Simulation summary

| compound | symmetry | theory | remark | bulk modulus divided by modulus of rigidity | longitudinal wave velocity [km/s] | shear-wave speed c$_{s}$ [km/s] | average speed of sound [km/s] | Debye temperature [K] | theoretical minimum κ$_{L}$ [W/m·K] |
|---|---|---|---|---|---|---|---|---|---|
| C$_{18}$H$_{15}$FO | Pc, No. 7 | r²SCAN+rVV10 | - | 2.63 | 3.69 | 1.85 | 2.08 | 296 | 0.94 |
| GeRuSe | Pmn2$_{1}$, No. 31 | r2SCAN | - | 1.42 | 5.77 | 3.47 | 3.84 | 442 | 1.1 |
| AsPSb$_{2}$Ti$_{4}$ | P$\bar{3}$m1, No. 164 | r2SCAN | metallic, and in good metals electrons carry most of the heat | 1.64 | 5.91 | 3.43 | 3.81 | 428 | 1.0 |
| N$_{3}$TaZr | Pnma, No. 62 | r2SCAN | - | 2.09 | 6.68 | 3.61 | 4.03 | 544 | 1.6 |